Calculated properties

With DFT (PBEsol), we obtain for TiBaLi₂O₄ (space group I4̄2m) (uniaxial strain ε = +0.75% along [001]) (remark: without LO-TO splitting) a highest phonon wavenumber at q = 0 (without LO–TO splitting) of 714 cm^-1.
Calculations on TiLaN₂ (space group R3̄m) with PET-MAD-S 1.6 (machine-learned potential) yield a formation energy of -1.60 eV atom⁻¹.
Calculations on Ga₂Al₂P₃As (space group P3m1) with DFT (PBEsol) yield a formation energy of -0.44 eV atom⁻¹.
Calculations on TeSe₂ (space group C2/m) (uniaxial strain ε = -1% along [001]) with HSE06+D3(BJ) (remark: doubtful: it relaxed to a cell whose proportions differ from the given one's by over 8%) yield a V/N of 25.8 A^3/atom.